Within r²SCAN+rVV10 with HSE06 band edges, the interface between Bi(0001) and X1 oxyorthosilicate-type La2SiO5(100) is found to have an electron barrier of 3.20 eV.